Ca<sub>2</sub>SbF [Cmce] by r2SCAN+rVV10 => valence-band separation E<sub>v1</sub> − E<sub>v2</sub> 0.82 eV